DFT results

| Crystal | System | Theory | Remark | q_Si (IAO, ground state) [e] |
|---|---|---|---|---|
| SiO2 on Si(001) under 1.5% biaxial tension | Si atom (bonded to 3 Si at 2.31 to 2.40 Å; 0.0 Å from the defect's centre; 0.7 Å into the Si from the interface) at a Si dangling bond (backed by three Si, a centre of the Pb family) (charge -1; 0.7 Å into the Si from the interface) in a stack | HSE06 | one small model of the interface | -0.33 |